{"compound": "rock-salt PbTe", "space_group": "Fm-3m", "system": "neutral Te interstitial, 32-atom cell, Pb-rich", "method": "r2SCAN meta-GGA", "remark": "doubtful: it includes the strain energy of another functional's geometry", "energy of formation [eV]": 4.2}
{"compound": "CdZnSi2O6", "space_group": "R3", "system": "neutral Cd-on-Zn antisite, 40-atom cell, from the pure elements", "method": "r2SCAN meta-GGA", "remark": "doubtful: it includes the strain energy of another functional's geometry", "energy of formation [eV]": 0.8}
{"compound": "cubic Laves phase CaIr2", "system": "neutral B at an interstitial site, 24-atom cell, Ca-rich", "method": "RPBE", "remark": "doubtful: it includes the strain energy of another functional's geometry", "energy of formation [eV]": 2.0}
{"compound": "Na2NiO2", "space_group": "Immm", "system": "neutral Ni vacancy, 35-atom cell, from the pure elements", "method": "DFT (PBEsol)", "energy of formation [eV]": 2.4}
{"compound": "FeI2", "space_group": "P-3m1", "system": "neutral Fe interstitial, 24-atom cell, I-rich", "method": "rev-vdW-DF2", "energy of formation [eV]": 2.2}
{"compound": "Ti2ReB2", "space_group": "P4/mbm", "system": "neutral Re antisite on the Ti site, 30-atom cell, from the pure elements", "method": "MACE-MPA-0 (machine-learned potential)", "energy of formation [eV]": 1.0}
{"compound": "Mg4SeTe3", "space_group": "P3m1", "system": "neutral Mg vacancy (site 2 of 4), under -1% of biaxial strain in the (0001) plane (on the ordered crystal's own axes), 32-atom cell, from the pure elements", "method": "DFT-LDA", "remark": "doubtful", "energy of formation [eV]": 3.8}
{"compound": "C14 zirconium dialuminide", "space_group": "P63/mmc", "system": "neutral Zr vacancy, 36-atom cell, Al-rich", "method": "LAK", "remark": "doubtful: it includes the strain energy of another functional's geometry", "energy of formation [eV]": 1.3}
{"compound": "ZnH2O2", "system": "neutral H vacancy in a sheet, 35-atom cell, from the pure elements", "method": "DFT (PBE)", "energy of formation [eV]": 2.7}
{"compound": "germanium(IV) nitride", "space_group": "P31c", "system": "neutral N vacancy (site 4 of 4), 28-atom cell, Ge-rich", "method": "revPBE", "remark": "doubtful: it includes the strain energy of another functional's geometry", "energy of formation [eV]": 2.4}
{"compound": "RuRhAl", "space_group": "I4mm", "system": "neutral Ru vacancy, 27-atom cell, from the pure elements", "method": "PET-MAD-S 1.6 (machine-learned potential)", "energy of formation [eV]": 0.9}
{"compound": "HfZrS4", "space_group": "P-3m1", "system": "neutral interstitial S, 36-atom cell, from the pure elements", "method": "PET-OMat-S+D3(BJ) (machine-learned potential)", "energy of formation [eV]": 1.0}
{"compound": "cadmium diphosphide", "space_group": "Pna21", "system": "neutral P vacancy (site 1 of 2), 24-atom cell, P-rich", "method": "r2SCAN meta-GGA", "energy of formation [eV]": 2.3}
{"compound": "GeSb2Se4", "space_group": "R3m", "system": "neutral Se vacancy (site 1 of 4), 28-atom cell, from the pure elements", "method": "DFT (PBEsol)", "remark": "doubtful: it includes the strain energy of another functional's geometry", "energy of formation [eV]": 1.8}
{"compound": "Zr2N", "space_group": "P42/mnm", "system": "neutral N vacancy, 24-atom cell, Zr-rich", "method": "SevenNet-0 (machine-learned potential)", "energy of formation [eV]": -0.4}
{"compound": "Li2Ga", "space_group": "Cmcm", "system": "neutral Li vacancy (8-fold site), 36-atom cell, Ga-rich", "method": "PET-OMat-S (machine-learned potential)", "energy of formation [eV]": 0.2}
{"compound": "Ti2MoIrSi4", "space_group": "Pm", "system": "neutral Si vacancy (next to 2 Ir, 1 Mo, 2 Si and 4 Ti), 32-atom cell, from the pure elements", "method": "MACE-MPA-0 (machine-learned potential)", "energy of formation [eV]": 0.9}
{"compound": "tungsten mononitride", "space_group": "P-3m1", "system": "neutral H at an interstitial site, 36-atom cell, W-rich", "method": "DFT (PBE)", "remark": "doubtful: it includes the strain energy of another functional's geometry", "energy of formation [eV]": 2.2}
{"compound": "Zr2GeSiO8", "space_group": "I-4", "system": "neutral Zr vacancy (site 2 of 2), 24-atom cell, from the pure elements", "method": "SevenNet-0 (machine-learned potential)", "energy of formation [eV]": 16.0}
{"compound": "Rb3TaO8", "space_group": "I-42m", "system": "neutral O vacancy (site 1 of 2), 24-atom cell, from the pure elements", "method": "DFT (PBE)", "remark": "doubtful: it includes the strain energy of another functional's geometry", "energy of formation [eV]": -0.1}
{"compound": "W5Ge3", "space_group": "P63/mcm", "system": "neutral W vacancy (8-fold site), 32-atom cell, Ge-rich", "method": "DFT (PBE)", "remark": "doubtful: it includes the strain energy of another functional's geometry", "energy of formation [eV]": -1.5}
{"compound": "In2Al2P3As", "space_group": "Cm", "system": "neutral In vacancy (site 2 of 2), under +0.5% of biaxial strain in the (001) plane (on the ordered crystal's own axes), 48-atom cell, from the pure elements", "method": "DFT (PBEsol)", "energy of formation [eV]": 4.3}
{"compound": "In3P2As", "space_group": "P3m1", "system": "neutral In vacancy (site 6 of 6), 36-atom cell, from the pure elements", "method": "PBE+D3(BJ)", "remark": "doubtful: it includes the strain energy of another functional's geometry", "energy of formation [eV]": 3.5}
{"compound": "gray selenium", "system": "neutral vacancy, under +3% of biaxial strain in the (0001) plane, 27-atom cell, from the pure elements", "method": "rev-vdW-DF2", "remark": "doubtful", "energy of formation [eV]": 1.2}